crystal; symmetry; system; functional; remark; theoretical bandgap [eV]
Zn3CdSe2Te2; P3m1; (11-20) surface, 8.4 Å thick layer; DFT-PBEsol; -; 1.7
SnGe3Se2Te2; Cm; -; GW (G0W0@PBEsol); doubtful: the k-points may have missed a band edge, or a crossing of bands; 0.4